Computed values

HSE06 with r²SCAN's spin-orbit shift predicts that CdI2 on Bi2Te2S has a calculated band gap of CdI2 of 3.12 eV.